Simulation summary

Calculations on U2N2ICl (P4mm) with DFT (r2SCAN) yield a maximum local spin moment of 2.005 μ_B. Calculations on the (101) surface of Y4Sc3 (I4/mmm) (10.2 Å film) with optPBE-vdW yield an electronic DOS in a window of about ±0.2 eV centered on the Fermi energy of 1.803 states/eV per atom.